Al7 P8 Sc1 in P-4m2, #115 by r²SCANh (remark: without LO-TO splitting) -> highest-frequency Γ mode without LO–TO splitting 493 cm-1
antifluorite sodium monoxide by DFT (r2SCAN) -> electronic part of the relative permittivity at the r²SCAN level 2.85
Cu3 In6 Si1 Te13 Tl1 (0001) in R3, #146 by r²SCAN+rVV10 (remark: may be polar) -> specific surface energy 0.48 J/m^2
Mn1 Zn3 in P6_3/mmc, #194 by DFT (r2SCAN) -> total magnetic moment per atom 0.91 μB per atom
AlB2-type MgB2 in P6/mmm, (10-13) surface by DFT (r2SCAN) -> specific surface energy 2.00 J/m^2
Be2BAsSe2 in Cmc21 by hybrid DFT (HSE06) -> calculated bandgap 2.58 eV
Sc3Ir in Cmcm, start: r²SCAN by G₀W₀@r²SCAN -> τ_e at 2 eV (G₀W₀) 2.9 fs, electron inelastic mean free path λ at 2 eV in the G0W0 approximation 0.6 nm, G0W0 quasiparticle lifetime of holes 2 eV below the Fermi level 2.8 fs, G0W0 hole inelastic mean free path at 2 eV 1.0 nm, electron inelastic mean free path λ at 5 eV in the G0W0 approximation 0.2 nm
Ni1 O7 Ti3 in P2_1/m, #11, nonmagnetic calculation by hybrid DFT (HSE06) -> volume per atom 13.1 Å3/atom
ScTi2W3C6 in R3m, spin-orbit: if heavy by Eliashberg theory (on r²SCAN's linear response, with PBEsol's spin-orbit correction) -> clean-limit coherence length (r2SCAN, with any SOC correction) 55 nm, relative width of the superconducting gap distribution on the Fermi surface in r2SCAN, with any spin-orbit coupling correction 99 %, electron–phonon coupling constant times mean square phonon energy (r2SCAN, including any spin–orbit correction) 1004 meV²
Mg1 O8 Sb2 Ti1 in Cmmm, #65, temperature: 300, grain: 20 by Boltzmann equation in the hybrid HSE06 -> mean phonon thermal conductivity at 300 K from Boltzmann transport with the HSE06 hybrid functional 22.68 W/(m·K), phonon thermal conductivity κ_ph in the direction where it is lowest, from the Boltzmann equation with HSE06 at 300 K 15.67 W/(m·K), ratio of maximum to minimum directional lattice thermal conductivity at 300 K from the Boltzmann transport equation with HSE06 1.80, HSE06-BTE average phonon linewidth normalized by frequency at 300 K 1.17 %, off-diagonal share of the lattice thermal conductivity at 300 K in an HSE06 BTE calculation 2.07 %, κ_l,avg (HSE06, T = 300 K, grain size 20 nm) 7 W/(m·K)
Dy1 Sb3 Se6 in P2_1/m, #11 by r²SCAN+rVV10 -> compression modulus 34 GPa
nickel monotelluride (NiTe) in R3m, #160, (10-10) surface, nonmagnetic calculation by DFT (r2SCAN) -> specific surface energy 0.57 J/m^2